DFT results

| compound | space group | system | method | remark | result |
|---|---|---|---|---|---|
| zincblende silicon carbide | - | H interstitial (H_i), net spin moment: 1 μB for charge 0, 0 μB for charge -1, metastable defect configuration for charge 0 | HSE06 hybrid DFT | one charge is never the lowest (negative U); such values missed their lab check | emission bandwidth at 0 K for electron capture by a center of charge 0 0.43 eV |
| ordered Hf0.5Zr0.5O2 | Pc | substitutional Rh impurity at the Hf site (RhHf), μ_tot(q = 0) = 1 μB, μ_tot(q = -1) = 0 μB | r2SCAN meta-GGA | such values missed their lab check | emission bandwidth at 0 K for electron capture by a center of charge 0 0.51 eV |
| wurtzite aluminum nitride | - | missing Al atom next to a substitutional C impurity at the N site (VAl–CN), μ_tot(q = +3) = 1 μB, μ_tot(q = +2) = 0 μB | HSE06 hybrid DFT | it has rearranged away from the named sites; the same atoms are lower as another defect; an unsure charge correction; such values missed their lab check | emission bandwidth at 0 K for electron capture by a center of charge +3 0.60 eV |
| m-hafnium oxide | - | substitutional Ta impurity at the Hf site next to a substitutional N impurity at the O site (TaHf–NO), on O bonded to 4 Hf at 2.20 Å on average, magnetization 1 μB per cell at charge +1 and 0 μB per cell at charge 0, not the lowest-energy form at charge +1 | DD-r2SCAN | one charge is never the lowest (negative U); such values missed their lab check | emission bandwidth at 0 K for electron capture by a center of charge +1 0.55 eV |
| corundum (alumina) | - | Mo interstitial (Mo_i), μ_tot(q = +1) = 1 μB, μ_tot(q = 0) = 0 μB | DD-r2SCAN | such values missed their lab check | emission bandwidth at 0 K for electron capture by a center of charge +1 0.75 eV; photoluminescence linewidth at 0 K for recombination of a valence-band hole with the defect in charge state 0 0.76 eV |
| monoclinic zirconia | P2_1/c | substitutional Pb impurity at the Zr site (PbZr), μ_tot(q = -1) = 1 μB, μ_tot(q = -2) = 0 μB | HSE06 hybrid DFT | one charge is never the lowest (negative U); such values missed their lab check | emission bandwidth at 0 K for electron capture by a center of charge -1 0.58 eV |
| silicon-I | - | Li interstitial next to a substitutional Pt dopant (Li_i–Pt_Si), μ_tot(q = +1) = 0 μB, μ_tot(q = 0) = 1 μB | HSE06 hybrid DFT | the spin is unsure; such values missed their lab check | emission bandwidth at 0 K for electron capture by a center of charge +1 0.10 eV; photoluminescence linewidth at 0 K for recombination of a valence-band hole with the defect in charge state 0 0.10 eV |
| wurtzite gallium nitride | P6_3mc | missing Ga atom next to a substitutional Mg impurity at the Ga site (VGa–MgGa), μ_tot(q = -1) = 3 μB, μ_tot(q = -2) = 2 μB | HSE06 hybrid DFT | the spin is unsure; the pair isn't bound at some charges; such values missed their lab check | emission bandwidth at 0 K for electron capture by a center of charge -1 0.36 eV; photoluminescence linewidth at 0 K for recombination of a valence-band hole with the defect in charge state -2 0.33 eV |